{"formula": "cubic Ba2YSbO6", "sg": "Fm-3m", "case": "constrained to the Ba2ScSbO6 lattice", "xc": "r2SCAN meta-GGA", "nearest-neighbor distance averaged over all atoms [Å]": 2.165, "average Y-site bond length (6 nearest neighbors) [Å]": 2.161}